{"compound": "Zr2RhPt3Si4", "space_group": "P-4m2, #115", "system": "Hf-for-Zr substitution (Hf_Zr), substitution level 1/8", "method": "r2SCAN meta-GGA", "lattice parameter along the a axis [Å]": 3.860, "c-axis lattice parameter [Å]": 10.66, "average distance from the dopant site to its 12 nearest neighbors [Å]": 2.998, "volume change per atom [%]": -0.132}
{"compound": "CaAu2Si2", "space_group": "I4/mmm", "system": "(100) surface, 12.9 Å film", "method": "HSE12+SOC", "remark": "doubtful: it includes the strain energy of another functional's geometry", "specific surface energy [J/m²]": 1.03}
{"compound": "Ti6C3O2", "space_group": "C2/m, #12", "method": "r2SCAN meta-GGA", "volume per atom [A^3/atom]": 10.8}
{"compound": "Co2Ni2Cu3", "space_group": "R-3m, #166", "method": "PBEsol+DMFT", "largest long-lived d-shell local moment in the paramagnetic state [Bohr magnetons]": 0.913, "highest instantaneous on-site magnetic moment of the d electrons [Bohr magnetons]": 1.627}
{"compound": "(110)-oriented Heusler HfNi2Al surface", "system": "6.4 Å thick", "method": "TM", "remark": "doubtful: it includes the strain energy of another functional's geometry", "specific surface energy [J/m²]": 2.22}
{"compound": "Sc2Pt5Zn", "space_group": "Pbam, #55", "method": "MACE-MPA-0 (machine-learned potential)", "lowest optical phonon frequency at Γ (imaginary shown as negative) [cm⁻¹]": 49.06}
{"compound": "CsCl2", "space_group": "I4/mmm, #139", "system": "Sr-for-Cs substitution (Sr_Cs), substitution level 1/10", "method": "DFT-LDA", "net spin magnetisation per cell [Bohr magnetons]": 1, "largest atomic spin magnetic moment [Bohr magnetons]": 0.454}
{"compound": "TiV5", "space_group": "Cmmm", "system": "(100) surface, 6.5 Å film", "method": "DFT (PBEsol)", "computed electronic band gap [eV]": 0.00}
{"compound": "Zr5NiSb3", "space_group": "P6_3/mcm, #193", "system": "Au-for-Ni substitution (Au_Ni), substitution level 1/4", "method": "DFT (PBEsol)", "electronic DOS in a window of about ±0.4 eV centered on the Fermi energy [states/eV per atom]": 0.639}
{"compound": "Sr2MoO5", "space_group": "C2/m, #12", "system": "Y-for-Sr substitution (Y_Sr) (6-fold site), substitution level 1/8", "method": "r²SCAN+rVV10", "net spin magnetisation per cell [Bohr magnetons]": 1, "largest atomic spin magnetic moment [Bohr magnetons]": 0.406}
{"compound": "PtPd5", "space_group": "P-6m2, #187", "system": "Ag-for-Pd substitution (Ag_Pd) (site 2 of 3), substitution level 1/45", "method": "r²SCAN+rVV10", "remark": "doubtful: it includes the strain energy of another functional's geometry", "substitution energy E_sub [eV]": -0.10}
{"compound": "Au4GeSb3", "space_group": "Pm-3m, #221", "system": "In-for-Au substitution (In_Au) (next to 6 Sb), substitution level 1/16", "method": "DFT (PBEsol)", "substitution energy E_sub [eV]": 0.16}